Calculated properties

## InGaZnO₄ (P2/m), technetium replacing gallium, Ga and Zn ordered in rows, charge 0, spin 2, about Cs symmetry, nucleus: Tc with 5 O at 2.00 to 2.20 Å, part of the defect and with the most spin
HSE06 results
remark: transition-metal guests' couplings missed their lab check; the orbital term is left out, and may be large
isotropic ⁹⁹Tc hyperfine coupling a: -237 MHz
axial ⁹⁹Tc hyperfine coupling b (A∥ = a + 2b): -28.2 MHz